Task: estimate the optB88-vdW//rev-vdW-DF2 result for the reaction HCOOH* → CHOH* + O* on Mo(110) precovered with 1.8 CH2CHCHCH2 per nm² (1.12 nm² cell) (remark: the same calculation in rev-vdW-DF2 missed its lab check on clean surfaces' barriers; the layer has a lower arrangement that the search missed; the barrier may be too high, as the path starts above the reactants' lowest state; any barrier to entering the layer is left out).
Answer: energy of the transition state relative to the gas-phase reactant -1.27 eV

Task: estimate the rev-vdW-DF2 result for the reaction Ru(C6H6)(chd)* → Ru(chd)* + C6H6* on Ru(10-15) precovered with 5.9 CO per nm² (1.69 nm² cell, chd: 1,3-cyclohexadiene) (remark: this method missed its lab check on clean surfaces' barriers; the barrier may be too high, as the path starts above the reactants' lowest state; any barrier to entering the layer is left out).
Answer: energy of the transition state relative to the gas-phase reactant -3.38 eV

Q: What does r2SCAN+rVV10//rev-vdW-DF2 give for the H2O* → OH* + H* step on the (111) facet of Ir precovered with 1.9 hfac per nm² (1.61 nm² cell, hfac: hexafluoroacetylacetonate) (remark: the same calculation in rev-vdW-DF2 missed its lab check on clean surfaces' barriers; the layer rearranges into a higher form than its reference, and a lower one may exist; any barrier to entering the layer is left out)?
A: The energy of the transition state relative to the gas-phase reactant is -0.03 eV.